CuAlW2O8 in C2/c / PET-OMat-S (machine-learned potential) / bulk modulus: 155 GPa
HfSn3S8, sheet, +2% biaxial strain in its plane / DFT-PBE / electron affinity: 5.99 eV
cubic PbHfO3 in Pm-3m / DFT-PBE / bulk modulus: 164 GPa [lab value: PbHfO3 (orthorhombic perovskite, Pbam): bulk modulus = 142 GPa]
Pt3Zn3Sn2 in P-6m2 / DFT-PBEsol / volume: 16.5 Å³ per atom
ordered Cd0.8Hg0.2Te in R3m / revPBE (remark: doubtful: the gap is so narrow that the bands may be inverted) / hole mass (harmonic mean over directions): 0.078 m_e
W3SiC4 in P-43m / DFT-r2SCAN (remark: doubtful: it includes the strain energy of another functional's geometry) / formation energy: 0.45 eV per atom
MgGeO2 in C2/m, at 3 GPa / rev-vdW-DF2 / lattice constant a: 4.287 Å / lattice constant b: 4.204 Å / lattice constant c: 10.36 Å / density: 4.589 g/cm³ / mean distance to the nearest neighbour: 2.034 Å / mean distance from the Mg site to its 5 nearest neighbours: 2.117 Å
ordered Na0.5Li0.5Cl in P4/mmm, -4.5% biaxial strain in the (001) plane / DFT-PBE / mean electronic relative permittivity: 2.724 / long-wavelength refractive index (mean over directions): 1.651 / birefringence (extraordinary less ordinary index): 0.006